According to HLE16, a Ga2SnTe(110) slab (I-42d, #122) (film 10.9 angstroms in thickness) has a theoretical smallest valence-to-conduction band gap at the same k-point of 0.940 eV. According to HISS, the (010) surface of InGaPAs (Pmm2) (6.1 Å film) has a theoretical smallest valence-to-conduction band gap at the same k-point of 1.603 eV.